DFT results

Si0.5Ge0.5(100)-(2×1), with one H on each dimer atom, etch step (*Ge)2(*GeH)SiH + Cl2(g) → (*Ge)2SiHCl + *GeHCl (Cl2 breaking the Si-Ge dimer bond), reactant-state bonds at one Si centre: r(Si–H) = 1.49 Å, r(Si–Ge) = 2.38/2.39/2.44 Å, cell area = 1.22 nm² by transition-state theory on HSE06-D3(BJ)//r2SCAN+rVV10 with a ωB97M-V cluster correction (remark: r2SCAN+rVV10 missed its lab check on barriers; a lower path may exist; one random arrangement of the alloy) => log10 of the rate per empty site in s⁻¹ for gas-phase reactant at 1 Torr crossing the barrier at 25 °C -8.4, log10 of the rate per empty site in s⁻¹ for gas-phase reactant at 1 Torr crossing the barrier at 250 °C -3.5, log10 of the rate per empty site in s⁻¹ for gas-phase reactant at 1 Torr crossing the barrier at 600 °C -0.7, log10(k/s⁻¹) from the adsorbed state at 25 °C -0.9, log10(k/s⁻¹) from the adsorbed state at 250 °C 4.9
gaseous SiH2ClI⁻, doublet, anion of: chloroiodosilane by ωB97X-D3(BJ) => zero-point vibrational energy (ZPVE) 0.478 eV, lowest normal-mode frequency (harmonic) 119 cm^-1, max. harmonic vib. freq. 2188 cm^-1
amorphous 3:1:2 indium-gallium-zinc oxide, In atom (with a share of the trapped electrons; neighbours O at 2.06, 2.07, 2.17, 2.26 and 2.27 Å; nearest metal In at 3.02 Å; 4.7 Å from the defect) at an O vacancy holding one H (charge -1; as H on metal; the missing O was bonded to 2 In, 1 Ga and 1 Zn; nearest metals Zn at 1.9 Å, Ga at 2.0 Å, In at 2.1 Å, In at 2.4 Å and Ga at 3.4 Å) by DFT-r2SCAN (remark: such values missed their lab check, which had only other elements; a learned potential made the glass; it may ionize in a larger cell; metals trap two of the electrons, and in HSE06 such forms are almost never as stable as charge +1) => C_Q(¹¹⁵In) -192 MHz, η (EFG) 0.55
an isolated pair of neutral Ar and In atoms, lowest electronic state found, head-on collision, by centre-of-mass energy by scalar-relativistic PBE0 (remark: not checked against measurements) => turning-point distance for a collision energy of 1 eV 2.400 angstrom, turning-point distance for a collision energy of 3 eV 2.073 angstrom, turning-point distance for a collision energy of 10 eV 1.724 angstrom, turning-point distance for a collision energy of 30 eV 1.419 angstrom, turning-point distance for a collision energy of 100 eV 1.090 angstrom, turning-point distance for a collision energy of 300 eV 0.824 angstrom
gas-phase dissociative ionization e⁻ + SiH3(nPr) → SiH3 + nPr⁺ (rearranged) + 2 e⁻ by ωB97M-V//ωB97X-D3(BJ) (remark: not checked against measurements) => minimum energy thermochemically required for the reaction at 0 K 10.73 eV
reaction Ru(C6H6)(tmm)* → Ru(CH2C(CH)CH2)(C6H6)* + H* on Ru(0001), tmm: trimethylenemethane by harmonic transition-state theory on rev-vdW-DF2 (remark: this method missed its lab check on barriers) => lg(k_fwd/s⁻¹) at 200 °C 7.4, lg(k_fwd/s⁻¹) at 300 °C 8.3, lg(k_fwd/s⁻¹) at 400 °C 8.9, log10 of the backward rate constant in site⁻¹ s⁻¹ at 300 °C and unit coverages -14.6, log10 of the reactive sticking coefficient at 300 °C 0.0
clean W(110) surface, reaction benzotriazole → C6H4N3* + H* (by C-H scission), slab cell with a surface area of 1.13 nm² by RPBE//r2SCAN+rVV10 (remark: not checked against measurements) => reaction energy from the separated reactants to the adsorbed products -1.66 eV
pristine (0001) facet of α-phase Al2O3, I atom (bonded to Si) of intact adsorbed SiH2I2, surface coverage 0.73 nm⁻² by PBEsol ΔSCF on r2SCAN+rVV10 geometries (remark: its lab check passed, but had no case like this; at best metastable, as a reacted form is lower) => E_B(I 3d5/2) (adsorbate-free surface E_vac = 0, calibrated to one experimental line) 625.26 eV